| Formula | Symmetry | System | Functional | Remark | Result |
|---|---|---|---|---|---|
| LaAgZn2 | F-43m | - | r2SCAN | - | imaginary part of the interband dielectric function at 3 eV 9.6; imaginary part of the interband dielectric function at 5 eV 7.1 |
| Co2TaAl | P4/mmm | - | r2SCAN | - | V$_{zz}$ at the Co nucleus -2.47 ×10²¹ V/m²; electric field gradient asymmetry η at the cobalt nucleus 0.00; absolute value of eQV_zz/h at the cobalt nucleus 25.1 MHz; Co NQR frequency ν$_{NQR}$ (highest line) 5.37 MHz; V$_{zz}$ at the Ta nucleus 9.44 ×10²¹ V/m²; electric field gradient asymmetry η at the tantalum nucleus 0.00 |
| TiMnGe | P-62m | - | r2SCAN | - | resistivity × MFP, worst axis 54.3 ×10⁻¹⁶ Ω m²; spin polarization of the current 35 % |
| CoMnEuGe$_{2}$ | I$\bar{4}$m2, no. 119 | - | r2SCAN | - | mean atomic volume 18.0 Å^3/atom |
| VBeCsTe$_{3}$ | P2$_{1}$/m, no. 11 | - | r2SCAN+rVV10 | - | theoretical minimum direct energy gap 0.62 eV; theoretical fundamental gap including spin–orbit effects 0.19 eV |
| MnNbF6 | P-1 | - | r2SCAN+U | - | Bader volume averaged over Mn sites 10.0 Å3; Bader volume averaged over Nb sites 10.5 Å3; Bader volume averaged over F sites 16.0 Å3 |
| Ca2ScF7 | P21/c | - | r2SCAN | - | shear modulus 40.2 GPa; modulus of elasticity 104 GPa; Poisson's ratio 0.30; ρ$_{calc}$ 3.56 g/cc; B 83.2 GPa; Ranganathan–Ostoja-Starzewski anisotropy index 0.14 |
| Zn$_{3}$RaCs$_{2}$F$_{12}$ | R$\bar{3}$m, no. 166 | - | HSE06 | - | magnitude of the largest Zn magnetic moment within atomic spheres 0.21 Bohr magnetons; magnitude of the largest F magnetic moment within atomic spheres 0.15 Bohr magnetons |
| Pt$_{7}$Eu$_{3}$B$_{2}$ | R$\bar{3}$m, no. 166 | 151Eu Mössbauer parameters | r2SCAN | - | average isomer shift relative to EuF$_{3}$ -6.6 mm/s |
| (H3O)2C2O2N8 | C2/m | - | HSE06 | - | theoretical minimum direct energy gap 4.24 eV; theoretical fundamental gap including spin–orbit effects 4.24 eV |
| ZrTa2Mn3 | P4/mmm | - | r2SCAN | - | Mn spin moment magnitude (with SOC) 0.29 Bohr magnetons; total spin magnetization with SOC 0.42 μB per formula unit |
| Ga$_{4}$CuPtY$_{2}$ | Amm2, no. 38 | - | r2SCAN | - | C44 54.6 GPa; C55 64.5 GPa; C66 93.0 GPa |
| RhZnSr$_{2}$O$_{6}$ | I4/m, no. 87 | - | r2SCAN | - | shear modulus 42.2 GPa; modulus of elasticity 116 GPa; Poisson's ratio 0.37; ρ$_{calc}$ 5.97 g/cc; B 147 GPa; Ranganathan–Ostoja-Starzewski anisotropy index 0.69 |
| MgPdPt2 | P4/mmm | - | r2SCAN | - | imaginary part of the interband dielectric function at 3 eV 11; imaginary part of the interband dielectric function at 5 eV 5.1 |
| Ba$_{5}$SiBi$_{2}$ | Pnma, no. 62 | - | r2SCAN+rVV10 | - | formation enthalpy -0.95 eV atom⁻¹ |
| MnMgBaF$_{7}$ | P2$_{1}$/c, no. 14 | - | r2SCAN+U | - | hole effective mass along the b axis 5.2 m_0; a-axis hole mass m$_{h}$,a 26 m_0 |
| C$_{2}$H$_{8}$N$_{5}$O$_{3}$P | P2$_{1}$/c, no. 14 | - | r2SCAN+rVV10 | - | m*$_{DOS}$ (electrons) 5.1 m_0; N$_{C}$ (300 K) 2.9e+20 cm^-3; energy of the next conduction band above the lowest one 0.00 eV; hole mass 3.2 m_0; hole DOS mass m$_{dh}$ 3.2 m_0; effective DOS N$_{v}$ (T = 300 K) 1.4e+20 cm^-3 |
| Mo$_{2}$Ta | I4/mmm, no. 139 | - | r2SCAN | - | bulk modulus B$_{0}$ 253 GPa |
| CaNi2Cu4 | I4/mmm | - | r2SCAN | - | L* 81; a* coordinate in CIELAB color space -1; b* 2; metric chroma C*$_{ab}$ 2 |
| C$_{6}$H$_{5}$N$_{3}$O$_{3}$ | P2$_{1}$/c, no. 14 | - | r2SCAN+rVV10 | - | formation enthalpy -0.09 eV atom⁻¹ |
| Ba2IrGa3 | P63/mmc | - | r2SCAN | - | average QTAIM charge of Ba 1.12 e; average QTAIM charge of Ir -1.41 e; average QTAIM charge of Ga -0.28 e |
| PtLa$_{2}$Sr | R3m, no. 160 | - | r2SCAN | - | volume-specific absorption cross-section σ$_{abs}$/V of a small sphere in H₂O (400–700 nm) 38 μm²/μm³; volume-specific absorption cross-section σ$_{abs}$/V of a small sphere in H₂O (700–1350 nm) 7.1 μm²/μm³ |
| Ir4PdGa5 | P4/mmm | - | r2SCAN | metallic, and in good metals electrons carry most of the heat | Pugh's ratio B/G 3.27; speed of sound (longitudinal) 4.62 km s⁻¹; shear sound velocity 2.15 km s⁻¹; Debye-averaged speed of sound 2.43 km s⁻¹; Debye temperature 300 K; lower limit of lattice thermal conductivity 0.85 W m-1 K-1 |
| Zr6IrIn | R-3 | - | r2SCAN | - | D(E$_{F}$) 1.02 per eV per atom |